Simulation summary

* V3Cu (space group Cmmm), (010) surface, 7.8 Å film: DFT-r2SCAN surface energy 2.44 J/m2
* silicon(IV) sulfide (space group P21/c, #14), substitutional Cr impurity at the Si site (CrSi), 1 in 12: HISS theoretical maximum gap around the Fermi energy 2.337 eV, theoretical highest occupied to lowest unoccupied eigenvalue gap 2.337 eV, cell spin magnetic moment 2 μB, largest on-site spin moment 2.261 μB
* V8MoW3Ni4 (space group I4/mmm, #139): DFT-HSE06 mean atomic volume 13.1 Å3/atom
* (010)-oriented CaMgNi2In4 surface (space group Amm2, #38), 4.2 Å film: DFT-PBEsol surface energy 1.02 J/m2
* (110)-oriented Pd8Si2P surface (space group C2/m, #12), 7.7 Å film: DFT-r2SCAN surface energy 1.55 J/m2
* (100)-oriented Zr2AuGe2 surface (space group P4/mbm, #127), 3.4 Å film: rev-vdW-DF2 DOS within ~0.2 eV of EF 0.857 states/eV per atom
* LiCaUF8 (space group I-4, #82), substitutional Ti impurity at the U site (TiU), 1 in 4: DFT-PBEsol theoretical maximum gap around the Fermi energy 1.819 eV, theoretical highest occupied to lowest unoccupied eigenvalue gap 0.000 eV
* Fr4TiSe4 (space group I-42m, #121), neutral Se vacancy defect (VSe), 36-atom cell, from the pure elements: DFT-r2SCAN E_f 3.96 eV